{"compound": "gas-phase reaction ZnH(NHtBu) → ZnH + NHtBu", "method": "a collision-limit estimate on ωB97M(2)//PBE0-D3(BJ)", "remark": "not checked against measurements", "log10 of an upper bound on the high-pressure rate constant in s⁻¹ (200 °C)": -19.4, "log10 of an upper bound on the high-pressure rate constant in s⁻¹ (300 °C)": -12.9, "log10 of an upper bound on the high-pressure rate constant in s⁻¹ (400 °C)": -8.3}
{"compound": "amorphous In-Ga oxide (In:Ga = 1:2)", "system": "In atom (neighbours O at 2.06, 2.10, 2.31 and 2.32 Å; nearest metal Ga at 3.06 Å; 2.08 Å from the defect) at an O vacancy (charge +1; the missing O was bonded to 2 In and 1 Ga; nearest metals Ga at 1.9 Å, In at 2.1 Å, In at 2.4 Å, Ga at 3.0 Å and Ga at 3.4 Å)", "method": "HSE06 on r2SCAN geometries", "remark": "not checked against measurements; a learned potential made the glass; this method's Ga and In couplings were 30 to 70% too small in two measured radicals; the isotropic part lacks core polarization; this form is never the stable one in HSE06", "isotropic ¹¹⁵In hyperfine coupling [MHz]": 2045, "principal ¹¹⁵In hyperfine value (smallest in size) [MHz]": 1991, "principal ¹¹⁵In hyperfine value (middle in size) [MHz]": 1995, "principal ¹¹⁵In hyperfine value (largest in size) [MHz]": 2150}
{"compound": "free pair of neutral silicon and potassium atoms", "system": "collision: head-on, energy: CM frame, electronic state: lowest found", "method": "scalar-relativistic ωB97M-V", "remark": "not checked against measurements", "distance of closest approach (at 1000 eV) [Å]": 0.4306, "distance of closest approach (at 3000 eV) [Å]": 0.2675}
{"compound": "hydrogenation of the surface acac ligand to Hacac* by CH3OH*, leaving CH3O*, on Ir(211)", "system": "Hacac: acetylacetone (enol), acac: acetylacetonate", "method": "rev-vdW-DF2", "remark": "not checked against measurements", "reaction energy (each species adsorbed separately) [eV]": -0.17}
{"compound": "Ba-doped polar orthorhombic HfO2 (Pca2₁) with Ba on 3.12% of cation sites and charge-compensating vacancies on 1.56% of O sites", "system": "(111)-oriented film, ε = +3% (biaxial), one Hf31BaO63 special quasirandom structure, monodomain, x1 along the long cell axis, x3 along P referenced to fluorite", "method": "LDA", "remark": "not checked against measurements", "elastic constant C11 [GPa]": 288, "elastic constant C22 [GPa]": 356, "elastic constant C33 [GPa]": 360, "elastic constant C23 [GPa]": 107, "elastic constant C13 [GPa]": 78, "elastic constant C12 [GPa]": 101}
{"compound": "scission of surface-bound CH3NH into surface-bound CH3 and NH on the Co/Si termination of CoSi(100)", "method": "optB88-vdW//rev-vdW-DF2", "remark": "the same calculation in rev-vdW-DF2 missed its lab check", "activation barrier from the adsorbed reactant [eV]": 1.85}
{"compound": "gas-phase reaction IrCp(CO)(SMe2) → IrCp(CO) + Me2S", "method": "ωB97M-V//PBE0-D3(BJ)", "remark": "not checked against measurements; a ground state's spin is unsure", "bond dissociation enthalpy at 298 K [kJ/mol]": 202.6, "Gibbs energy of reaction at 298 K and 1 bar [kJ/mol]": 145, "Gibbs energy of reaction at 500 K and 1 bar [kJ/mol]": 105, "Gibbs energy of reaction at 700 K and 1 bar [kJ/mol]": 66}
{"compound": "(Li, Hf)-codoped w-AlN with Li on 2.08% and Hf on 4.17% of cation sites", "system": "zero external stress, random alloy modelled by one Al45Hf2LiN48 SQS, no domain walls", "method": "LDA", "remark": "not checked against measurements", "piezoelectric constant e33 [C/m²]": 1.88, "piezoelectric constant e31 [C/m²]": -0.70, "piezoelectric constant e15 [C/m²]": -0.35, "piezoelectric constant e31,f of a clamped film [C/m²]": -1.38}
{"compound": "Cl_O defect in a-In-Ga-Zn-O with a cation ratio of In:Ga:Zn = 1:3:2", "system": "O site, original bond lengths Ga–O 1.79 Å, Zn–O 1.94 and 2.10 Å, In–O 2.41 Å", "method": "DD-PBE0", "remark": "a learned potential made the glass; not checked against measurements; one site in one model; the ion has left its site, so it's more like an interstitial near a neutral vacancy", "transition level below conduction band (+1/-1) [eV]": 0.71}
{"compound": "the reaction CHCHC* → CHC* + CH* on Si/Ti-terminated C54-TiSi2(131) (axes a < b < c)", "method": "harmonic transition-state theory on rev-vdW-DF2", "remark": "this method missed its lab check on barriers", "log10 of the forward rate constant in s⁻¹ (200 °C)": 1.4, "log10 of the forward rate constant in s⁻¹ (300 °C)": 3.5, "log10 of the forward rate constant in s⁻¹ (400 °C)": 4.9, "log10 of the backward rate constant in s⁻¹ (300 °C, per site at unit coverages)": 4.0}
{"compound": "Ru(0001), with a quarter layer of O in hcp hollows (2×2)", "system": "B atom (in BH2; bonded to 2 H, and to O and 3 Ru of the surface) of reacted BH3 (split into BH2 (on O and Ru) and H (on Ru)), coverage 0.99 per nm²", "method": "PBEsol ΔSCF on r2SCAN+rVV10 geometries", "remark": "its lab check passed, but had no case like this; other products may be lower", "core-level B 1s binding energy (from the Fermi level, calibrated to one measured line) [eV]": 189.86}
{"compound": "Cl-terminated Si0.5Ge0.5(001)-(2×1), pseudomorphically strained to Si (−2.0%)", "system": "reaction H2(g) + Cl* → H* + HCl(g) (exchange with a surface group; the two bonds swap partners) at a surface Si atom, 2.36 nm² surface cell", "method": "r2SCAN+rVV10", "remark": "one random arrangement of the alloy", "zero-point correction to the activation barrier (from the adsorbed state) [eV]": 0.04, "zero-point correction to the transition-state energy (relative to the separated reactants) [eV]": 0.08, "zero-point correction to the adsorption energy before reaction [eV]": 0.04, "zero-point correction to the reaction energy (from the separated reactants to the separated products) [eV]": 0.08}